| Crystal | Space group | Method | Result | measured |
|---|---|---|---|---|
| Rb₃CuTe₂ | R3̄c | r2SCAN+rVV10 | G 3 GPa; Young's modulus (Y) 9 GPa | - |
| Te₂SeO₇ | Pmn2₁ | DFT-r2SCAN | ρ 4.73 g/cm³; E_compound − E_competing phases 23 meV per atom; E_coh 3.58 eV/atom | density = 4.82 g/cm³ (directly measured density, not X-ray) |
| MnPt5 | P4/mmm | DFT-r2SCAN | mean atomic volume 15.1 Å3/atom | - |
| monoclinic zirconium oxide | P2₁/c | strained cells' levels (r2SCAN, without spin-orbit coupling) | deformation potential Ξ of the conduction band 1.6 eV | - |